[DD-PBE0 on HSE06 geometries] InGaZnO4 (P2/m), vacancy of O, Ga and Zn ordered in rows, charge +1, spin 1/2, on the O site with 3 In and 1 Zn at a mean 2.12 Å, about Cs symmetry (remark: this charge is never the stable one): total net spin on gallium atoms = 0.02 electrons, total net spin on indium atoms = 0.42 electrons, total net spin on oxygen atoms = 0.46 electrons, total net spin on zinc atoms = 0.10 electrons
[r2SCAN on HSE06 geometries] wurtzite GaN (P63mc), Rh(Ga) defect, defect charge 0, total spin 1, approximate point group C3v: total net spin on gallium atoms = 0.09 electrons, total net spin on nitrogen atoms = 0.67 electrons, total net spin on rhodium atoms = 1.24 electrons
[HSE06 hybrid DFT] MgO (Fm-3m), Ga on Mg's site next to Na on Mg's site, charge -1, spin 1/2, about C2v symmetry (remark: this charge is never the stable one): total net spin on gallium atoms = 0.39 electrons, total net spin on magnesium atoms = 0.09 electrons, total net spin on sodium atoms = 0.00 electrons, total net spin on oxygen atoms = 0.51 electrons
[PBEsol on HSE06 geometries] bixbyite In2O3 (Ia-3), Ga on In's site next to N on O's site, charge +3, spin 1, on the In site with 6 O at a mean 2.19 Å, about C1 symmetry (remark: the ground state is unsure): total net spin on gallium atoms = 0.05 electrons, total net spin on indium atoms = 0.05 electrons, total net spin on nitrogen atoms = 1.06 electrons, total net spin on oxygen atoms = 0.83 electrons